DFT results

crystal; symmetry; method; remark; result
tetragonal Ag2InAsTe4; #82; SevenNet-0+D3(BJ) (machine-learned potential); without LO-TO splitting; top optical phonon 158 cm⁻¹
orthorhombic Ag2InAsS4; #40; GGA-PBEsol; -; hole mass (harmonic mean over directions) 0.564 m_e